Simulation summary

reaction NiCp(NO)* → Ni(NO)* + (Cp)* on Al/Ni-terminated NiAl(110) precovered with 12.8 Al per nm², 0.94 nm² cell by rev-vdW-DF2 (remark: the surface itself rearranges) → r(Ni···C) of the scissile bond in the transition structure 2.67 Å, magnitude of the TS imaginary frequency with the slab atoms held fixed 35 cm⁻¹, net QTAIM charge on the adsorbate in the transition state -4.33 e, ΔZPE‡ (forward) -0.01 eV